DFT results

We ran DFT (r2SCAN) on Cr3Ga (space group No. 223) and found that its real dielectric function ε1(633 nm) is 9.9 and its Im(ε) at 633 nm is 18.

We ran r²SCAN+rVV10 on Rb3Sc2UTe6 (space group C2/m) and found that its NN Sc–Te separation is 2.98 angstrom, its NN U–Te separation is 3.15 angstrom and its NN Rb–Te separation is 3.52 angstrom.

We ran r²SCAN+U on ZnGa2VO6 (space group No. 15) and found that its dE_g/dP is 7.8 meV/GPa, its calculated band gap volume deformation potential is -0.97 eV, its calculated hydrostatic deformation potential of the lowest direct gap (dE/d ln V) is -0.94 eV, its logarithmic volume derivative of the magnetic moment is 0.05 and its inverse volume compressibility is 125 GPa.

When Ni8RhPt2 (space group No. 12) is calculated with DFT (r2SCAN), the E_form is 0.0 eV/atom.